{"compound": "NaCl-type gallium telluride", "system": "(001) plane strained biaxially by +0.75%", "method": "PBEsol", "lowest optical phonon frequency at Γ (imaginary shown as negative) [cm-1]": 81.55}
{"compound": "Ta4AlW5 intermetallic", "space_group": "P4/mmm, tetragonal", "method": "r²SCAN", "V/N [A^3/atom]": 16.5}
{"compound": "MoAu", "space_group": "P21/m", "method": "r²SCAN", "V/N [A^3/atom]": 16.9}
{"compound": "calcium magnesium selenide Ca2MgSe3", "space_group": "P-3m1, trigonal", "system": "constrained to the Ca2MgS3 lattice", "method": "LDA", "computed electronic band gap [eV]": 1.66}
{"compound": "VPd2Ag intermetallic", "space_group": "P4/mmm, tetragonal", "method": "HSE06", "V/N [A^3/atom]": 15.0}
{"compound": "rubidium potassium thallium chloride Rb2KTlCl4", "space_group": "P2/m, monoclinic", "method": "MACE-MPA-0 (machine-learned potential)", "bulk elastic modulus [GPa]": 18}
{"compound": "Ca2ThTe3S", "space_group": "Amm2", "method": "HLE17", "remark": "doubtful", "me* [m_e]": 3.75}
{"compound": "Zr2AgIn intermetallic", "space_group": "Pmmm, orthorhombic", "method": "r²SCAN", "E_f [eV atom⁻¹]": -0.21}